DFT results

Crystal & Symmetry & Theory & Result \\
\hline
monoclinic Sr$_{3}$CuRhO$_{6}$ & C2/c, No. 15 & r2SCAN & elastic modulus c$_{46}$ -5.0 GPa \\
monoclinic TeSe$_{2}$ & P2, No. 3 & r2SCAN+rVV10 & elastic modulus c$_{11}$ 74.6 GPa; elastic modulus c$_{12}$ 21.9 GPa; elastic modulus c$_{13}$ 22.8 GPa; elastic modulus c$_{22}$ 25.3 GPa; elastic modulus c$_{23}$ 8.7 GPa; elastic modulus c$_{33}$ 25.4 GPa \\
monoclinic C$_{12}$H$_{10}$Cl$_{2}$HgN$_{4}$O$_{2}$ & P2/c, No. 13 & r2SCAN+rVV10 & elastic modulus c$_{11}$ 38.9 GPa; elastic modulus c$_{12}$ 7.9 GPa; elastic modulus c$_{13}$ 16.4 GPa; elastic modulus c$_{22}$ 32.1 GPa; elastic modulus c$_{23}$ 12.2 GPa; elastic modulus c$_{33}$ 22.9 GPa \\
HfTi2Pd4As4 & Pm & r2SCAN & elastic modulus c$_{44}$ 55.8 GPa; elastic modulus c$_{55}$ 54.3 GPa; elastic modulus c$_{66}$ 68.5 GPa; elastic modulus c$_{15}$ 1.8 GPa; elastic modulus c$_{25}$ -0.5 GPa; elastic modulus c$_{35}$ 5.1 GPa \\
triclinic Ge$_{7}$Si$_{9}$ & P1, No. 1 & r2SCAN & elastic modulus c$_{11}$ 151 GPa; elastic modulus c$_{12}$ 53.7 GPa; elastic modulus c$_{13}$ 53.6 GPa; elastic modulus c$_{22}$ 179 GPa; elastic modulus c$_{23}$ 25.4 GPa; elastic modulus c$_{33}$ 179 GPa \\
orthorhombic Pd$_{3}$Au$_{2}$Al & Cmmm, No. 65 & r2SCAN & elastic modulus c$_{11}$ 220 GPa; elastic modulus c$_{12}$ 117 GPa; elastic modulus c$_{13}$ 160 GPa; elastic modulus c$_{22}$ 223 GPa; elastic modulus c$_{23}$ 158 GPa; elastic modulus c$_{33}$ 190 GPa \\
triclinic C$_{14}$H$_{12}$Co$_{3}$N$_{2}$O$_{12}$ & P$\bar{1}$, No. 2 & r2SCAN+rVV10 & elastic modulus c$_{11}$ 58.6 GPa; elastic modulus c$_{12}$ 22.5 GPa; elastic modulus c$_{13}$ 34.0 GPa; elastic modulus c$_{22}$ 61.7 GPa; elastic modulus c$_{23}$ 29.3 GPa; elastic modulus c$_{33}$ 146 GPa \\
hexagonal Cs$_{3}$Cr$_{2}$Br$_{9}$ & P6$_{3}$/mmc, No. 194 & r2SCAN+U+rVV10 & elastic modulus c$_{11}$ 30.2 GPa; elastic modulus c$_{12}$ 10.8 GPa; elastic modulus c$_{13}$ 6.7 GPa; elastic modulus c$_{33}$ 30.0 GPa; elastic modulus c$_{44}$ 7.0 GPa \\